{"compound": "Ti5Si3(0001)/Si(111) interface with S substituted for Si", "system": "1.95 x 10^14 cm^-2", "method": "r²SCAN", "remark": "another sort of site lies lower; the contact is strongly strained; a lone dopant may differ; an idealized interface; this method failed its lab check", "ΔE vs. main interface site (Si site, Si interior) [eV]": 3.08, "energy change on moving the solute from the main interface site to a substitutional site in the 6th Si atomic layer [eV]": 2.93, "relative energy (Si site in the 3rd Si atomic layer vs. main interface site) [eV]": 2.24, "energy on the substitutional site in the first atomic layer of Si relative to the main interface site [eV]": 0.96, "energy on the Si site in the first atomic layer of Ti5Si3 relative to the main interface site [eV]": 0.81, "E(Si site, 2nd Ti5Si3 atomic layer) − E(main interface site) [eV]": 0.00}
{"compound": "F as an interstitial at the interface of C54-TiSi2(111) on Si(001)", "system": "1.12×10¹⁴ per cm²", "method": "r²SCAN", "remark": "another sort of site lies lower; an idealized interface; this method failed its lab check", "E_rel of an interstitial in bulk Si vs. the main interface site [eV]": 1.99, "energy of an interstitial at the interface relative to the main interface site [eV]": 0.00, "interstitial impurity energy in bulk C54-TiSi2 relative to the main interface site [eV]": 3.25, "impurity energy on the silicon sublattice deep inside the C54-TiSi2 layer, measured from the main interface site [eV]": 2.70}